{"formula": "LaYAuSi3", "sg": "Fmmm", "xc": "HSE06 hybrid DFT", "DOS within ~0.4 eV of E_F [states/eV per atom]": 0.275}